First-principles data

Sn2Ni2TiSc (No. 160) was studied in DFT (r2SCAN), where its imaginary part of the interband dielectric function at 3 eV equals 18 and its imaginary part of the interband dielectric function at 5 eV equals 8.9. Ni2VB4 (No. 71) was studied in DFT (r2SCAN), where its imaginary part of the interband dielectric function at 0.5 eV equals 38, its imaginary part of the interband dielectric function at 0.75 eV equals 33, its imaginary part of the interband dielectric function at 1 eV equals 32, its imaginary part of the interband dielectric function at 1.25 eV equals 29, its imaginary part of the interband dielectric function at 1.5 eV equals 21 and its imaginary part of the interband dielectric function at 2 eV equals 22. Mg2Pd5P (Pbam) was studied in DFT (r2SCAN), where its imaginary part of the interband dielectric function at 3 eV equals 9.8 and its imaginary part of the interband dielectric function at 5 eV equals 6.0. Within DFT (r2SCAN), IrMn4V5 (No. 123) is found to have an imaginary part of the interband dielectric function at 0.5 eV of 71, an imaginary part of the interband dielectric function at 0.75 eV of 41, an imaginary part of the interband dielectric function at 1 eV of 27, an imaginary part of the interband dielectric function at 1.25 eV of 25, an imaginary part of the interband dielectric function at 1.5 eV of 25 and an imaginary part of the interband dielectric function at 2 eV of 20. Within DFT (r2SCAN), Sc2ZrGa9 (P4/mmm) is found to have an imaginary part of the interband dielectric function at 3 eV of 16 and an imaginary part of the interband dielectric function at 5 eV of 11. Ga3CoLa3Ge2 (No. 189) was studied in DFT (r2SCAN), where its imaginary part of the interband dielectric function at 3 eV equals 18 and its imaginary part of the interband dielectric function at 5 eV equals 6.8. MnRuAl2 (P4/mmm) was studied in DFT (r2SCAN), where its imaginary part of the interband dielectric function at 3 eV equals 15 and its imaginary part of the interband dielectric function at 5 eV equals 6.6. AlMnCo2 (No. 123) was studied in DFT (r2SCAN), where its imaginary part of the interband dielectric function at 0.5 eV equals 75, its imaginary part of the interband dielectric function at 0.75 eV equals 37, its imaginary part of the interband dielectric function at 1 eV equals 22, its imaginary part of the interband dielectric function at 1.25 eV equals 15, its imaginary part of the interband dielectric function at 1.5 eV equals 12 and its imaginary part of the interband dielectric function at 2 eV equals 18. Within DFT (r2SCAN), CuRuP (No. 31) is found to have an imaginary part of the interband dielectric function at 3 eV of 13 and an imaginary part of the interband dielectric function at 5 eV of 7.7. Within DFT (r2SCAN), Nb3AsN (No. 63) is found to have an imaginary part of the interband dielectric function at 0.5 eV of 108, an imaginary part of the interband dielectric function at 0.75 eV of 56, an imaginary part of the interband dielectric function at 1 eV of 52, an imaginary part of the interband dielectric function at 1.25 eV of 39, an imaginary part of the interband dielectric function at 1.5 eV of 30 and an imaginary part of the interband dielectric function at 2 eV of 21. Ba2NiTaO6 (Fm-3m) was studied in r2SCAN+U, where its imaginary part of the interband dielectric function at 0.5 eV equals 18, its imaginary part of the interband dielectric function at 0.75 eV equals 9.1, its imaginary part of the interband dielectric function at 1 eV equals 4.4, its imaginary part of the interband dielectric function at 1.25 eV equals 3.1, its imaginary part of the interband dielectric function at 1.5 eV equals 1.9 and its imaginary part of the interband dielectric function at 2 eV equals 0.26. AuAgY (No. 129) was studied in DFT (r2SCAN), where its imaginary part of the interband dielectric function at 3 eV equals 10 and its imaginary part of the interband dielectric function at 5 eV equals 7.2. Within DFT (r2SCAN), Al4Rh5Ni (No. 123) is found to have an imaginary part of the interband dielectric function at 3 eV of 12 and an imaginary part of the interband dielectric function at 5 eV of 4.9. Ga4In7 (No. 187) was studied in DFT (r2SCAN), where its imaginary part of the interband dielectric function at 0.5 eV equals 279, its imaginary part of the interband dielectric function at 0.75 eV equals 129, its imaginary part of the interband dielectric function at 1 eV equals 77, its imaginary part of the interband dielectric function at 1.25 eV equals 51, its imaginary part of the interband dielectric function at 1.5 eV equals 39 and its imaginary part of the interband dielectric function at 2 eV equals 21. Sc4SbN3 (No. 194) was studied in DFT (r2SCAN), where its imaginary part of the interband dielectric function at 3 eV equals 3.6 and its imaginary part of the interband dielectric function at 5 eV equals 7.3. Within DFT (r2SCAN), IrPt4Cu3 (I4/mmm) is found to have an imaginary part of the interband dielectric function at 3 eV of 13 and an imaginary part of the interband dielectric function at 5 eV of 4.8.